{"compound": "FeMnPt3Ni", "space_group": "P4mm, #99", "method": "WC", "remark": "not the ground state", "DOS near E_F (about ±0.2 eV) [states/eV per atom]": 1.224, "spin polarization near the Fermi level [%]": -12.28, "largest single-site spin moment (m_max) [Bohr magnetons]": 3.532}
{"compound": "CdAsI", "space_group": "P21/m, #11", "system": "+1.5% biaxial strain in the (001) plane", "method": "DFT-LDA", "DOS near E_F (about ±0.2 eV) [states/eV per atom]": 0.186, "elastic strain energy [meV/atom]": 1.935, "half-trace of the in-plane stress tensor (compression negative) [GPa]": 0.651}
{"compound": "AgBi", "space_group": "Pmma, #51", "system": "on the lattice of CuBi", "method": "rev-vdW-DF2", "DOS near E_F (about ±0.2 eV) [states/eV per atom]": 0.357}
{"compound": "HfNi6Zn", "space_group": "P-6m2", "method": "r2SCAN meta-GGA", "DOS near E_F (about ±0.2 eV) [states/eV per atom]": 0.867, "spin polarization near the Fermi level [%]": -54.58, "largest single-site spin moment (m_max) [Bohr magnetons]": 0.172}